DFT results

We ran WC on TaPt2 (I4/mmm) and found that its lowest zone-center optical phonon frequency (negative if imaginary) is 120.2 1/cm.
We ran r2SCAN meta-GGA on Rh4Bi4Se3S (R3) (+1.6% uniaxial strain parallel to [11-20]) and found that its lowest zone-center optical phonon frequency (negative if imaginary) is 78.69 1/cm.
We ran GGA-PBEsol on MgIrZn2 (P4/mmm) and found that its lowest zone-center optical phonon frequency (negative if imaginary) is 130.8 1/cm.
We ran GGA-PBEsol on Hf2Pb2CGe3 (Pmm2) and found that its lowest zone-center optical phonon frequency (negative if imaginary) is -90.65 1/cm.
We ran PET-MAD-S 1.6 (machine-learned potential) on HgNi (Pm-3m) (-0.75% (001) biaxial strain) and found that its lowest zone-center optical phonon frequency (negative if imaginary) is 173.8 1/cm.
When In2Ga2Al3N7 (R3m) is calculated with r2SCAN meta-GGA, the lowest zone-center optical phonon frequency (negative if imaginary) is 54.30 1/cm, the Tr(κL)/3 at 300 K is 67.00 W/(m K), the phonon thermal conductivity κph in the plane normal to c at 300 K is 86.16 W/(m K) and the mean κ_lat of the monoisotopic crystal at T = 300 K is 70.81 W/(m K).
We ran PET-OMat-S (machine-learned potential) on Pt2Ga2Al (P-3m1) and found that its lowest zone-center optical phonon frequency (negative if imaginary) is 89.50 1/cm.
We ran r2SCAN meta-GGA on CdZn3S3Te (P3m1) (at 1 GPa) and found that its lowest zone-center optical phonon frequency (negative if imaginary) is 38.75 1/cm.
When roquesite (CuInS2) is calculated with r2SCAN meta-GGA, the lowest zone-center optical phonon frequency (negative if imaginary) is 71.90 1/cm, the Tr(κL)/3 at 300 K is 9.197 W/(m K), the phonon thermal conductivity κph in the plane normal to c at 300 K is 9.076 W/(m K), the c-axis κ_lat at 300 K is 9.438 W/(m K) and the mean κ_lat of the monoisotopic crystal at T = 300 K is 9.234 W/(m K). When it is measured, the thermal conductivity is 0.037 W/(cm K) (chalcopyrite).
We ran Stillinger-Weber (force field) on ordered Hg0.75Zn0.25Te (Amm2) (at a pressure of 1 GPa) and found that its lowest zone-center optical phonon frequency (negative if imaginary) is 39.02 1/cm.
When Zr2RuPd (Fm-3m) is calculated with WC, the lowest zone-center optical phonon frequency (negative if imaginary) is 107.8 1/cm.
We ran HSE06 hybrid DFT on Cs2NaZnF6 (Fm-3m) (at 16 GPa) and found that its lowest zone-center optical phonon frequency (negative if imaginary) is -400.9 1/cm.
We ran r2SCAN meta-GGA on Pt3Rh (Pm-3m) and found that its lowest zone-center optical phonon frequency (negative if imaginary) is 127.8 1/cm.
When monoclinic In2Ge2O7 (+1% (001) biaxial strain) is calculated with GGA-PBEsol, the lowest zone-center optical phonon frequency (negative if imaginary) is -50.82 1/cm, the orientationally averaged electronic relative permittivity εr,∞ is 4.024 and the orientationally averaged refractive index in the long-wavelength limit is 2.006.
We ran SevenNet-l3i5 (machine-learned potential) on Y2TiNiCu2Al3 (Amm2) and found that its lowest zone-center optical phonon frequency (negative if imaginary) is 95.52 1/cm.
We ran r2SCAN meta-GGA on SrAuSb (P-6m2) and found that its lowest zone-center optical phonon frequency (negative if imaginary) is 30.31 1/cm.
We ran rVV10 on ordered SnS0.5Se1.5 (P-1) and found that its lowest zone-center optical phonon frequency (negative if imaginary) is 51.12 1/cm.
When Sc2Co3Ga (R-3m) (-1% uniaxial strain parallel to [1-100]) is calculated with PET-OMat-S (machine-learned potential), the lowest zone-center optical phonon frequency (negative if imaginary) is 102.3 1/cm.
When PdIr2Si2 (P-3m1) is calculated with HSE06 hybrid DFT, the lowest zone-center optical phonon frequency (negative if imaginary) is 121.0 1/cm.
We ran HSE06 hybrid DFT on BaCaZn2Ge2 (P-3m1) and found that its lowest zone-center optical phonon frequency (negative if imaginary) is 67.18 1/cm.
When TiAuZnAl (Pmmm) (keeping the TiAuZnGa lattice) is calculated with r2SCAN meta-GGA, the lowest zone-center optical phonon frequency (negative if imaginary) is 94.63 1/cm.
When KSc2NbO6 (C2/m) is calculated with GGA-PBEsol, the lowest zone-center optical phonon frequency (negative if imaginary) is -114.2 1/cm, the orientationally averaged electronic relative permittivity εr,∞ is 4.652 and the orientationally averaged refractive index in the long-wavelength limit is 2.157.
We ran r2SCAN meta-GGA on Zr5Mo (C2/m) (+2.4% biaxial strain in the (001) plane, other dimensions held) and found that its lowest zone-center optical phonon frequency (negative if imaginary) is -44.63 1/cm.
When CuGeSbTe (R3m) (under +1.2% shear between [0001] and [11-20]) is calculated with GGA-PBEsol, the lowest zone-center optical phonon frequency (negative if imaginary) is 38.77 1/cm.
We ran r2SCAN+D3(BJ)-ATM on KNbO3 (Amm2) (+1.12% shear strain between [001] and [100]) and found that its lowest zone-center optical phonon frequency (negative if imaginary) is 118.4 1/cm, its orientationally averaged electronic relative permittivity εr,∞ is 4.924 and its orientationally averaged refractive index in the long-wavelength limit is 2.219. As measured, unstrained KNbO3 (Amm2) has an electronic permittivity of 4.69 and a refractive index of 2.3.
We ran HSE06 hybrid DFT on SrPbF6 (R-3) (on the lattice of SrSnF6) and found that its lowest zone-center optical phonon frequency (negative if imaginary) is 45.41 1/cm.
We ran GGA-PBEsol on Hf2Zr2O (P4/mmm) and found that its lowest zone-center optical phonon frequency (negative if imaginary) is 108.6 1/cm, its phonon contribution to the basal-plane electrical resistivity at 300 K is 18.45 μΩ-cm, its ρph(300 K) along c is 18.16 μΩ-cm, its dimensionless electron–phonon coupling λel-ph is 0.391 and its electron mean free path (EMFP) at 300 K is 6.210 nm.
When SrCaPt3Zn (R3m) is calculated with r2SCAN meta-GGA, the lowest zone-center optical phonon frequency (negative if imaginary) is 75.06 1/cm.
When ZrTiAs (I4/mmm) (at a pressure of 5 GPa) is calculated with MACE-MPA-0 (machine-learned potential), the lowest zone-center optical phonon frequency (negative if imaginary) is 117.4 1/cm.
We ran GGA-PBEsol on Ti5Cr (P4/mmm) and found that its lowest zone-center optical phonon frequency (negative if imaginary) is 76.64 1/cm.
When AgSc2AsSe2 (I-4m2) is calculated with r2SCAN meta-GGA (remark: doubtful), the lowest zone-center optical phonon frequency (negative if imaginary) is 28.67 1/cm.
We ran MACE-MPA-0 (machine-learned potential) on V4Ni (C2/m) (on the lattice of V4Rh) and found that its lowest zone-center optical phonon frequency (negative if imaginary) is 89.07 1/cm.